Calculated properties

formula & space group & theory & volume [Å³ per atom] \\
\hline
orthorhombic intermetallic Sc3Hf2TiIr6 & Cmmm & r2SCAN+SOC & 16.7 \\